intermetallic Zn2Ga12Al5 (C2/m, no. 12) by r2SCAN meta-GGA → plasma energy 7.05 eV, rms Fermi velocity ⟨v_F²⟩^(1/2) 9.85 ×10⁵ m/s, ρ_0λ product 10.3 ×10⁻¹⁶ Ω m², smallest intraband plasma frequency 6.81 eV, maximum plasma energy ħω_p 7.18 eV, resistivity–mean free path product along the best axis 9.93 ×10⁻¹⁶ Ω m²
intermetallic Nb2AuGa (P4/mmm, no. 123) by r2SCAN meta-GGA → theoretical E_gap with SO coupling 0.00 eV
Ca3YSe4 (Cmmm) by r2SCAN+rVV10 → reflectivity at 450 nm 14 %, reflectivity at 550 nm 10 %, reflectivity at 633 nm 7 %, reflectivity at 650 nm 6 %
chalcopyrite ZnSiAs2 (I-42d, no. 122) by GW (G₀W₀@r2SCAN) → theoretical band gap 1.93 eV; vs experiment: band gap = 1.74 eV (chalcopyrite, 300 K)